Se6TiZr2, neutral Se vacancy in a sheet, 36-atom supercell, referenced to the pure elements; DFT-r2SCAN; defect formation energy: 2.43 eV
orthorhombic BBaPd4 in Pnma, neutral B vacancy, 24-atom supercell, referenced to the pure elements; DFT-HSE06 (remark: doubtful: it includes the strain energy of another functional's geometry); defect formation energy: 1.31 eV
trigonal AlGa3N3P in P3m1, neutral N vacancy (site 2 of 6), 48-atom supercell, referenced to the pure elements; DFT-r2SCAN; defect formation energy: 5.94 eV
monoclinic Cd5S8Se2Zn5 in Cm, neutral Se vacancy (site 2 of 2), 40-atom supercell, referenced to the pure elements; TM (remark: doubtful: it includes the strain energy of another functional's geometry); defect formation energy: 2.84 eV
AuCu4Sn in F-43m, neutral Au-on-Sn antisite, 24-atom cell, from the pure elements; PET-OMat-S (machine-learned potential); defect formation energy: 0.33 eV
tetragonal Ag9GaZn2 in P4/mmm, neutral Zn vacancy, 24-atom supercell, referenced to the pure elements; PET-OMat-S (machine-learned potential); defect formation energy: 0.79 eV
orthorhombic Ga6InP7 in Imm2, neutral P vacancy (site 3 of 4), 28-atom supercell, referenced to the pure elements; SCAN+rVV10 (remark: doubtful: it includes the strain energy of another functional's geometry); defect formation energy: 3.11 eV
tetragonal Au4Ga3InSr2 in P-4m2, neutral Ga vacancy (4-fold site), 30-atom supercell, referenced to the pure elements; vdW-DF-cx (remark: doubtful: it includes the strain energy of another functional's geometry); defect formation energy: 1.34 eV